First-principles data

r2SCAN+rVV10 predicts that a free-standing (001) film of 6 cation layers cut from polar orthorhombic (Pca21) ZrO2 (polar axis c, with 1 × (O added as a peroxide) on each face per 27 Å² cell, faces named by its polarization as cut) (remark: not checked against measurements; the film left that phase as it relaxed, and what it became depends on the search; rough) has a triplet energy relative to the singlet of 3.7 eV.